First-principles data

DFT-HSE06 gives SrPb2Te2Se (C2) an average electron effective mass of 0.20 m0. DFT (LDA) gives Sn2Si5C (I-4) an average electron effective mass of 0.24 m0. HLE17 gives ordered InTe0.25Se0.5S0.25 (#6) an average electron effective mass of 0.17 m0. rVV10 gives HfTiSnS6 (#146) (remark: doubtful: the gap is so narrow that the bands may be inverted) an average electron effective mass of 0.86 m0. DFT-r2SCAN predicts that ordered BaZn2Si1.5Ge0.5O7 (#6) has an average electron effective mass of 0.42 m0. GAM predicts that ordered Cd0.25Hg0.25Zn0.5Se (#6) (remark: doubtful: the gap is so narrow that the bands may be inverted) has an average electron effective mass of 0.03 m0. DFT-r2SCAN gives Cd3Zn3Te3SSe2 (Cm) an average electron effective mass of 0.11 m0. MS-PBEl gives ZrSnSe4 (Cmc21) (remark: doubtful) an average electron effective mass of 0.51 m0. DFT-PBEsol predicts that ordered Hg0.5Zn0.5S (#33) has an average electron effective mass of 0.08 m0. DFT-r2SCAN predicts that RbLiPbCl6 (P312) has an average electron effective mass of 1.22 m0. r²SCAN+D3(BJ)-ATM predicts that BaTa2O6 (#12) has an average electron effective mass of 1.10 m0. DFT (LDA) gives ordered Sc0.25Ga0.5Al0.25N (#6) an average electron effective mass of 0.30 m0.